DFT results

compound; theory; remark; Γ_hop per path on the terrace at 25 °C [s⁻¹]; Γ_hop per path on the terrace at 100 °C [s⁻¹]; Γ_hop per path on the terrace at 250 °C [s⁻¹]; Γ_hop per path on the terrace at 400 °C [s⁻¹]
single Ru adatom at a square-microfaceted A step of Ru(0001) whose edge has Ta in every third site; transition-state theory on PBEsol; "the same calculation in r2SCAN+rVV10 missed its lab check on barriers; the added element's arrangement is assumed"; 2.3; 640; 390000; 1.4e+07